Calculated properties

Compound	Space group	Functional	Unit-cell parameter a [Å]	b [Å]	Unit cell dimension c [Å]	Density [g/cm³]	Mean distance to the closest neighbouring atom [Å]	Conventional unit-cell parameter β [°]
SnTiS₄	No. 12	PBE+D3(BJ)	12.67	3.523	6.246	3.991	2.467	118.4